Computed values

Mo (Im-3m, No. 229), ordered alloy formed by replacing 1 out of every 16 Mo atoms with Ru, neutral Mo15Ru cell of symmetry Pm-3m, in tension along [100], other stresses relaxed by PBEsol => true tensile stress (at 12.5% tensile strain) 25.9 GPa, true tensile stress (at 15% tensile strain) 22.5 GPa
amorphous In-Ga-Zn oxide (In:Ga:Zn = 3:1:1), O atom (neighbours Zn at 1.89 Å (which has 4 O), In at 2.19 Å (6 O), In at 2.21 Å (5 O), In at 2.27 Å (5 O); 3.0 Å from the defect) at an O vacancy (charge 0; the missing O was bonded to 3 In and 1 Zn; nearest metals In at 2.0 Å, In at 2.1 Å, Zn at 2.5 Å, In at 2.7 Å and Zn at 2.9 Å), 1 eV broadening, energy scale calibrated to ZnO's measured peak by LAK with a full core hole on r2SCAN geometries (remark: such values missed their lab check; a learned potential made the glass; it may ionize in a larger cell) => onset of the O K-edge absorption (where the cross-section reaches 0.25 Mb) 531.35 eV, centroid of the O K-edge absorption (over 528 to 548 eV) 537.83 eV, peak energy of the O K-edge absorption (1st of 2 peaks) 533.7 eV, peak energy of the O K-edge absorption (2nd of 2 peaks) 538.0 eV